Calculated properties

Si(100)(2×1) with 0.5 ML OH and 0.5 ML H paired on each dimer, with OH confined to one side of the row, surface Si atom (bonded to O and 2 Si, and to O of the adsorbate; 1.4 Å below the adsorbate-free surface's top heavy atom) beside reacted benzaldehyde (inserted into a surface Si-Si bond), adsorbed at an areal density of 0.85/nm² / r2SCAN ΔSCF on r2SCAN+rVV10 geometries (remark: its lab check passed, but had no case like this; other products may be lower) / binding energy E_b of the silicon 2p3/2 level with respect to the vacuum level of the surface without adsorbates (calibrated to one measured line) 105.23 eV / Si 2p3/2 binding energy shift relative to the substrate peak 1.66 eV / initial-state contribution to the Si 2p3/2 core-level shift relative to the substrate peak 0.90 eV / Si 2p3/2 core-level shift from the substrate line (final-state part only) 0.76 eV
amorphous SiO2 with a surface Si-CH3 density of 4.1 nm⁻², surface Si atom (bonded to 3 O, and to F of the adsorbate; 1.2 Å below the adsorbate-free surface's top heavy atom) beside reacted hexafluorobutadiene (split into C5H3F5 (with CH3 from the slab, with no bond to the surface) and F (on Si)), adsorbed at an areal density of 0.69/nm² / HSE06 ΔSCF on r2SCAN+rVV10 geometries (remark: its lab check passed, but had no case like this; one small patch, and a learned potential made the glass; other products may be lower) / binding energy E_b of the silicon 2p3/2 level with respect to the vacuum level of the surface without adsorbates (calibrated to one measured line) 108.76 eV / Si 2p3/2 binding energy shift relative to the substrate peak 0.65 eV
clean NiSi(010) (Pnma setting, b the shortest axis), surface Si atom (bonded to 4 Ni and Si, and to Br of the adsorbate; 0.1 Å above the adsorbate-free surface's top heavy atom) beside reacted HBr (split into Br (on Si) and H (on Si)), adsorbed at an areal density of 0.89/nm² / PBEsol ΔSCF on r2SCAN+rVV10 geometries (remark: its lab check passed, but had no case like this; the thin slab distorts; the surface is metastable, as it has a lower form; other products may be lower) / silicon 2p3/2 electron binding energy below the Fermi level after calibration against a single experimental peak 99.93 eV / Si 2p3/2 binding energy shift relative to the substrate peak 0.17 eV